- Si(100)-p(2×2) (clean, buckled dimers), C atom (bonded to H, N and C, and to Si of the surface; one of 2 alike) of intact adsorbed pyrrole, at a coverage of 0.85/nm²: HSE06 ΔSCF on r2SCAN+rVV10 geometries core-level C 1s binding energy (from the vacuum level of the adsorbate-free surface, calibrated to one measured line) 289.85 eV
- clean Mo(110) surface, C atom (bonded to 3 F and C; C-F 1.34 to 1.36 Å, C-C 1.51 Å) of intact adsorbed hexafluoroacetylacetone (enol), at a coverage of 0.89/nm²: r2SCAN ΔSCF on r2SCAN+rVV10 geometries (remark: its lab check passed, but had no case like this) core-level C 1s binding energy (from the Fermi level, calibrated to one measured line) 291.58 eV
- OH-terminated amorphous SiO$_2$ (4.1 OH nm⁻²), C atom (in a molecule with no bond to the surface; bonded to 3 H and N; one of 6 alike) of intact adsorbed HfCp(NMe2)3, at a coverage of 0.69/nm²: HSE06 ΔSCF on r2SCAN+rVV10 geometries (remark: its lab check passed, but had no case like this; one small patch, and a learned potential made the glass; the surface is metastable, as it has a lower form; at best metastable, as a reacted form is lower) core-level C 1s binding energy (from the vacuum level of the adsorbate-free surface, calibrated to one measured line) 290.92 eV
- hydroxylated α-Al$_2$O$_3$(0001) termination with 15.3 μ-OH/nm², C atom (bonded to 3 H and C; one of 8 alike) of intact adsorbed Hf(OiPr)4, at a coverage of 0.73/nm²: r2SCAN ΔSCF on r2SCAN+rVV10 geometries (remark: its lab check passed, but had no case like this) core-level C 1s binding energy (from the vacuum level of the adsorbate-free surface, calibrated to one measured line) 289.33 eV
- uncovered (111) face of CoSi$_2$ with a terminal silicon–cobalt–silicon trilayer, C atom (bonded to H and 2 C; one of 3 alike) of intact adsorbed pyridine, at a coverage of 0.91/nm²: PBEsol ΔSCF on r2SCAN+rVV10 geometries (remark: its lab check passed, but had no case like this) core-level C 1s binding energy (from the Fermi level, calibrated to one measured line) 285.00 eV
- amorphous InGaZnO4 with 6.9 OH per nm², C atom (in C4H10Al; bonded to 3 H and C; C-C 1.53 Å) of reacted AlEt3 (split into C4H10Al (on O) and C2H5 (on Ga)), coverage 0.86 per nm²: HSE06 ΔSCF on r2SCAN+rVV10 geometries (remark: its lab check passed, but had no case like this; one small patch, and a learned potential made the glass; the surface is metastable, as it has a lower form; other products may be lower) core-level C 1s binding energy (from the vacuum level of the adsorbate-free surface, calibrated to one measured line) 289.42 eV
- clean Ir(111) surface, C atom (in CH2; bonded to 2 H, and to 2 Ir of the surface) of the adsorbed product of the step Me* → CH2* + H* (earlier: Me is adsorbed alone), at a coverage of 0.98/nm²: RPBE ΔSCF on r2SCAN+rVV10 geometries (remark: the product may have lower forms) core-level C 1s binding energy (from the Fermi level, calibrated to one measured line) 283.12 eV
- bare NiSi (010) substrate (Pnma axes, b < a, c), C atom (bonded to H and 2 C, and to Ni of the surface; one of 2 alike) of intact adsorbed aniline, at a coverage of 0.89/nm²: r2SCAN ΔSCF on r2SCAN+rVV10 geometries (remark: its lab check passed, but had no case like this; the thin slab distorts; the surface is metastable, as it has a lower form) core-level C 1s binding energy (from the Fermi level, calibrated to one measured line) 284.44 eV
- aminated (001)-oriented monoclinic HfO$_2$ with surface densities of 3.8 nm⁻² for bridging NH$_2$ and 3.8 nm⁻² for bridging OH, C atom (bonded to H and 2 C; one of 5 alike) of intact adsorbed aniline, at a coverage of 0.95/nm²: HSE06 ΔSCF on r2SCAN+rVV10 geometries (remark: its lab check passed, but had no case like this; the surface is metastable, as it has a lower form) core-level C 1s binding energy (from the vacuum level of the adsorbate-free surface, calibrated to one measured line) 289.53 eV
- gaseous isopropoxodimethylaluminium (AlMe2(OiPr)), C atom (bonded to 3 H and Al; one of 2 alike), free molecule: RPBE ΔSCF on r2SCAN+rVV10 geometries (remark: its lab check passed, but lacked some of these elements) core-level C 1s binding energy (from the vacuum level, calibrated to one measured line) 289.52 eV, core-level C 1s binding-energy shift (relative to C bonded to 4 H in gaseous CH4) -1.32 eV
- gaseous dicarbonyl(cyclopentadienyl)cobalt (CoCp(CO)2), C atom (bonded to H, 2 C and Co; one of 5 alike), isolated molecule: PBEsol ΔSCF on r2SCAN+rVV10 geometries core-level C 1s binding energy (from the vacuum level, calibrated to one measured line) 291.00 eV, core-level C 1s binding-energy shift (relative to C bonded to 4 H in gaseous CH4) 0.16 eV
- H/Si$_{0.5}$Ge$_{0.5}$(100)-(2×1) with two H per dimer, one on each atom, C atom (in C2H5O; bonded to 2 H, O and C) of reacted MeCHO (turned into C2H5O (with H from the slab, on Si)), at a coverage of 0.82/nm²: r2SCAN ΔSCF on r2SCAN+rVV10 geometries (remark: one random arrangement of the alloy; other products may be lower) core-level C 1s binding energy (from the vacuum level of the adsorbate-free surface, calibrated to one measured line) 290.87 eV
- gaseous tetraethyltin (SnEt4), C atom (bonded to 2 H, C and Sn; one of 4 alike), free molecule: HSE06 ΔSCF on r2SCAN+rVV10 geometries core-level C 1s binding energy (from the vacuum level, calibrated to one measured line) 289.50 eV, core-level C 1s binding-energy shift (relative to C bonded to 4 H in gaseous CH4) -1.34 eV
- clean RuAl(110), C atom (bonded to 3 H and N) of intact adsorbed HNEtMe, at a coverage of 1.00/nm²: r2SCAN ΔSCF on r2SCAN+rVV10 geometries (remark: its lab check passed, but had no case like this) core-level C 1s binding energy (from the Fermi level, calibrated to one measured line) 285.78 eV
- amorphous Si3N4 with 4.3 NH2 and 4.3 NH per nm², C atom (in C5HF6O2, which has no bond to the surface; bonded to O and 2 C; one of 2 alike) of reacted hexafluoroacetylacetone (enol) (split into C5HF6O2 (with no bond to the surface) and H (on N)), coverage 0.86 per nm²: HSE06 ΔSCF on r2SCAN+rVV10 geometries (remark: its lab check passed, but had no case like this; one small patch, and a learned potential made the glass; the surface is metastable, as it has a lower form; other products may be lower; less sure, as electrons probably drifted into a level that the hole pulls down) core-level C 1s binding energy (from the vacuum level of the adsorbate-free surface, calibrated to one measured line) 291.40 eV
- bare, unpassivated (001) surface of the C54 polymorph of TiSi$_2$, C atom (bonded to 3 H and C; one of 2 alike) of intact adsorbed iPrOH, at a coverage of 0.64/nm²: PBEsol ΔSCF on r2SCAN+rVV10 geometries (remark: its lab check passed, but had no case like this; the thin slab distorts; the surface is metastable, as it has a lower form; the hole is probably overscreened in this small cell) core-level C 1s binding energy (from the Fermi level, calibrated to one measured line) 286.06 eV
- (0001) face of wurtzite-structure ZnO after hydroxylation, carrying 5.6 OH bridges per nm², C atom (in C2H5Zn; bonded to 3 H and C) of the adsorbed product of the step O-H* + ZnEt2 → O-ZnEt* + C2H6, at a coverage of 0.92/nm²: PBEsol ΔSCF on r2SCAN+rVV10 geometries (remark: its lab check passed, but had no case like this; the slab has an unscreened polarization field; the slab's own field lowers the top's lines by roughly 0.2 eV against the substrate's; the product may have lower forms) core-level C 1s binding energy (from the vacuum level of the adsorbate-free surface, calibrated to one measured line) 288.18 eV
- clean Cu(111) surface, C atom (bonded to 2 H, C and I) of intact adsorbed EtI, at a coverage of 1.14/nm²: PBEsol ΔSCF on r2SCAN+rVV10 geometries (remark: its lab check passed, but had no case like this) core-level C 1s binding energy (from the Fermi level, calibrated to one measured line) 284.39 eV
- clean Rh(111) surface, C atom (in CH3AlCl; bonded to 3 H and Al) of reacted AlMe2Cl (split into CH3AlCl (on Rh) and CH3 (on Rh)), at a coverage of 1.01/nm²: r2SCAN ΔSCF on r2SCAN+rVV10 geometries (remark: its lab check passed, but had no case like this; other products may be lower) core-level C 1s binding energy (from the Fermi level, calibrated to one measured line) 283.09 eV
- clean Ru(0001) surface, C atom (bonded to 2 H and 2 C) of intact adsorbed (2,4-dimethylpentadienyl)(ethylcyclopentadienyl)ruthenium, at a coverage of 0.99/nm²: PBEsol ΔSCF on r2SCAN+rVV10 geometries (remark: its lab check passed, but had no case like this; partly dissociated, with a bond stretched by over 18%; the hole is probably overscreened in this small cell; a charge-transfer final state, so the main line may lie higher) core-level C 1s binding energy (from the Fermi level, calibrated to one measured line) 285.37 eV
- bare TiN(100), C atom (in C9H17HfN2; bonded to 3 H and N; one of 4 alike) of the adsorbed product of the step HfCp(NMe2)3 → Hf(C5H5)(NMe2)2* + NMe2*, coverage 0.86 per nm²: PBEsol ΔSCF on r2SCAN+rVV10 geometries (remark: its lab check passed, but had no case like this; the program warned about the relaxation's electronic state; the product may have lower forms; the hole is probably overscreened in this small cell) core-level C 1s binding energy (from the Fermi level, calibrated to one measured line) 286.38 eV